First-principles data

## gallium mononitride, Mo interstitial (Mo_i), charge +2, spin 1, about Cs symmetry, nucleus: Ga with 4 N at 1.93 to 1.96 Å, 3.88 Å from the atom with the most spin
PBEsol on HSE06 geometries results
remark: the isotropic part lacks core polarization
isotropic ⁶⁹Ga hyperfine coupling a: 41.9 MHz
axial ⁶⁹Ga hyperfine coupling b (A∥ = a + 2b): 2.46 MHz